DFT results

Formula; Symmetry; Case; Functional; Lattice contribution to the thermal conductivity parallel to a [W/(m K)]; Lattice thermal conductivity along [010] [W/(m K)]; LTC along the c-axis [W/(m K)]
hexagonal As1 Cd1 H1 Sr1; P63mc; at 300 K; DFT-r2SCAN; 3.5; 3.5; 2.3
double perovskite Sr2CoTeO6; -; at 300 K; r2SCAN+U; 2.8; 2.7; 2.7